(1 0 0)-oriented SrAgZn₂In surface (space group Imm2), 6.5 Å thin film by HSE06 hybrid DFT => work function 3.38 eV